Calculated properties

1. PbCa3 (Pm-3m, cubic), r2SCAN lattice parameters and atomic positions: r²SCAN + Boltzmann transport with a constant mean free path (remark: this method missed its lab check; its Fermi surface is small, so slight doping could change this greatly; it has a gap, or nearly one, in some functional, so may be no metal; the lattice has imaginary phonons at 295 K in one or more functionals; the bands' parts of the mean Hall coefficient nearly cancel, so unequal scattering could change even its sign) apparent carrier density from the size of the mean Hall coefficient at 295 K 0.0356 ×10²² cm⁻³, Hall mobility at 295 K per nm of mean free path 3.14 cm²/(V s)
2. RuAl (Pm-3m), step along [001] on the (110) surface, unreconstructed, one layer high, from the vicinal (320) surface with terraces 10.5 Å wide, second lowest-energy edge termination in PBEsol at midway chemical potentials, whose least coordinated atom is Ru with 8 neighbours, with 0.5 fewer Al atoms per period than the crystal and its terraces would have: r²SCAN+rVV10 on rescaled PBEsol geometries (remark: run without spin, though a magnetic state lies lower; such dipoles came out smaller than the few measured ones) step dipole moment per period (positive if it lowers the work function) 0.190 D